Simulation summary

Q: What does hybrid DFT (HSE06) give for the (11-20) surface of PdNi3 [R-3m] (7.7 Å film)?
A: The mean density of states in a window of roughly ±0.2 eV centred on E_F is 0.194 states/eV per atom, the electron spin polarization in an energy window around E_F is 22.39 % and the max. atomic spin moment m_s is 1.151 μ_B.

Q: What does r2SCAN+rVV10 give for Ag_Al (site 1 of 2) in D022 tantalum trialuminide (1 of 27 replaced)?
A: The mean density of states in a window of roughly ±0.4 eV centred on E_F is 0.225 states/eV per atom.

Task: estimate the DFT (PBEsol) result for Cd₂SnSeS₃ [P1, no. 1].
Answer: hole conductivity effective mass (directional harmonic mean) 0.310 m0 and enthalpy of mixing ΔH_mix from the I4̄ end members Cd₂SnSe₄ and Cd₂SnS₄ 1.235 meV per atom

Q: What does DFT-LDA give for Rh₂In₂Sn [P4/mbm, no. 127]?
A: The mean density of states in a window of roughly ±0.2 eV centred on E_F is 0.460 states/eV per atom.

Q: What does r2SCAN+SOC give for Pt3AuSb8 [R-3] (remark: doubtful: it includes the strain energy of another functional's geometry)?
A: The ΔH_f is -0.39 eV per atom.

Task: estimate the hybrid DFT (HSE06) result for S_O (3-fold site) in glaserite-type K₃NaMo₂O₈ [P3̄m1, no. 164] (1 of 24 replaced).
Answer: calculated maximum bandgap in the neighbourhood of the Fermi energy 4.847 eV and calculated energy gap between occupied and unoccupied states 4.847 eV

Task: estimate the DFT (r2SCAN) result for the (101) surface of Ba₂La₄Sb₃O₂ [I4/mmm, no. 139] (9.7 Å thick film).
Answer: nearest-neighbor distance averaged over all atoms 2.739 Å, distance between the top and bottom atomic planes of the slab 8.767 Å and minimum distance between any two atoms 2.354 Å

Task: estimate the rev-vdW-DF2 result for neutral V_Pt (11-fold site) in Pt₅SnP [P4/mmm, no. 123] (28-atom supercell, elemental reference states) (remark: doubtful: it includes the strain energy of another functional's geometry).
Answer: ΔE_f 0.35 eV

Task: estimate the DFT (PBEsol) result for Zr₃Ni₂PdAl₃ [P6̄2m, no. 189].
Answer: ΔH_f -0.69 eV per atom

Q: What does r2SCAN-L give for the (100) surface of Ni₅Al₃ [Pbam, no. 55] (9.9 Å thick film) (remark: doubtful: it includes the strain energy of another functional's geometry)?
A: The surface energy per unit area is 2.18 J m⁻².

Task: estimate the hybrid DFT (HSE06) result for Cu_Au in CoAuSn₂ [P3̄m1, no. 164] (Cu doping level: 25%).
Answer: mean density of states in a window of roughly ±0.4 eV centred on E_F 0.412 states/eV per atom

Q: What does hybrid DFT (HSE06) give for a neutral N interstitial in BaGaSbF [P4/nmm] (32-atom cell) (remark: doubtful)?
A: The mean density of states in a window of roughly ±0.4 eV centred on E_F is 0.141 states/eV per atom.

Q: What does DFT (r2SCAN) give for neutral V_Pd (8-fold site) in MgTi₂Pd₄Zn [R3̄m, no. 166] (supercell of 32 atoms)?
A: The average outward displacement of the defect's nearest neighbors is -0.061 Å and the largest displacement magnitude among host-lattice atoms is 0.124 Å.

Task: estimate the rMS-RPBEl result for the (100) surface of Ti4MnBi2 [I4/mcm] (10.4 Å film).
Answer: mean density of states in a window of roughly ±0.2 eV centred on E_F 0.721 states/eV per atom, electron spin polarization in an energy window around E_F 28.36 % and max. atomic spin moment m_s 0.409 μ_B

Task: estimate the DFT (r2SCAN) result for the (001) surface of MgNiO3 [Pnma] (4.9 Å film).
Answer: IP 6.28 eV

Q: What does DFT (PBEsol) give for the (110) surface of Ni₂AgCuIn₈ [P422, no. 89] (4.6 Å thick film)?
A: The calculated band gap E_g is 0.00 eV.

Task: estimate the hybrid DFT (HSE06) result for the (001) surface of SrCuO₄ [P1̄, no. 2] (6.1 Å thick film).
Answer: electron affinity χ 5.18 eV

Task: estimate the optPBE-vdW result for a (100) film of CaMgSb2 (about 9 Å thick ({100} on the underlying tetragonal axes), with Cd for the outermost Mg).
Answer: IP 4.11 eV

Task: estimate the r2SCAN+D3(BJ)-ATM result for Zn_Zr in scheelite-type zirconium germanate (1 of 8 replaced).
Answer: ΔE_sub 11.77 eV

Q: What does DFT (r2SCAN) give for Fr₂TlAlF₆ [Fm3̄m, no. 225] (remark: doubtful)?
A: The hole conductivity effective mass (directional harmonic mean) is 3.929 m0.

Q: What does DFT-LDA give for P_As in Ca₂AlGeAs [P1̄, no. 2] (1 of 6 replaced) (remark: doubtful: it includes the strain energy of another functional's geometry)?
A: The ΔE_sub is 0.03 eV.

Q: What does DFT (r2SCAN) give for the (100) surface of GdFe₂B₂ [I4/mmm, no. 139] (3.6 Å thick film)?
A: The mean density of states in a window of roughly ±0.2 eV centred on E_F is 0.624 states/eV per atom, the electron spin polarization in an energy window around E_F is 14.09 % and the max. atomic spin moment m_s is 7.006 μ_B.

Q: What does optB86b-vdW give for Sr₂HgAsSb [Cmc2₁, no. 36]?
A: The calculated band gap E_g is 0.00 eV.

Task: estimate the hybrid DFT (HSE06) result for In₆AlGaPtO₈ [F4̄3m, no. 216].
Answer: compression modulus 146 GPa